{"compound": "Mn4Li2NaN3S", "space_group": "P4mm, #99", "method": "DFT-r2SCAN", "net magnetization [μB per atom]": 0.00}